Computed values

Crystal	Symmetry	Case	Theory	Remark	Formation energy [eV]
Hf3MnIr2	P4/mmm	neutral Mn-site vacancy, pure-element reservoirs, 24-atom supercell	HSE06 hybrid DFT	doubtful: it includes the strain energy of another functional's geometry	0.46
MnPd14Au	P4/mmm	neutral Au antisite on the Pd site (site 3 of 5), pure-element reservoirs, 32-atom supercell	r2SCAN meta-GGA	-	-0.20
La2PoH4	R-3m	neutral H-site vacancy (6-fold site), pure-element reservoirs, 49-atom supercell	r2SCAN+D3(BJ)-ATM	-	1.10
LiZrMn2Se6	P-3m1	neutral Se-site vacancy (next to 3 Mn), pure-element reservoirs, 30-atom supercell	DFT-LDA	doubtful: it includes the strain energy of another functional's geometry	1.90
SnGeSTe	Pm	neutral S antisite on the Te site, pure-element reservoirs, 32-atom supercell	DFT-LDA	doubtful: it includes the strain energy of another functional's geometry	-0.64
Pd4Ag2Cu3	C2/m	neutral Ag-site vacancy, pure-element reservoirs, 36-atom supercell	HSE06 hybrid DFT	doubtful: it includes the strain energy of another functional's geometry	1.41
ordered Hf0.5Zr0.5O2	I41md	neutral Zr antisite on the Hf site, pure-element reservoirs, 24-atom supercell	r2SCAN+D3(BJ)	-	0.10
HfTiNi2Cu2Ga2	P-4m2	neutral Ti-site vacancy, pure-element reservoirs, 32-atom supercell	SG4	doubtful: it includes the strain energy of another functional's geometry	0.54
Mg3CdZn3O7	Cm	neutral Zn-site vacancy (site 1 of 3), pure-element reservoirs, 28-atom supercell	DFT (PBEsol)	-	6.01
La8PtGe5	I-4	neutral La-site vacancy (9-fold site), pure-element reservoirs, 28-atom supercell	HSE06 hybrid DFT	doubtful: it includes the strain energy of another functional's geometry	3.26
Ti7As2S2	Imm2	neutral Ti-site vacancy (3-fold site), pure-element reservoirs, 33-atom supercell	DFT-LDA	doubtful: it includes the strain energy of another functional's geometry	3.00
Au7Ag2	P-31m	neutral interstitial Ar atom, 27-atom supercell, Au-rich conditions	r2SCAN meta-GGA	-	8.47
Cd5Zn2Te7	R3m	neutral interstitial Te, pure-element reservoirs, 42-atom supercell	HSE06 hybrid DFT	doubtful: it includes the strain energy of another functional's geometry	1.71
PdSn2	Fm-3m	neutral Pd-site vacancy, 24-atom supercell, Sn-rich conditions	DFT (PBEsol)	-	0.32
Ba2OsHO6	Cm	neutral O vacancy (site 1 of 5), 30-atom cell, from the pure elements	HSE06 hybrid DFT	not the ground state; doubtful: it includes the strain energy of another functional's geometry	3.32
Pb7F12Cl2	P-6	neutral F-site vacancy (7-fold site), pure-element reservoirs, 42-atom supercell	r2SCAN+rVV10	-	5.26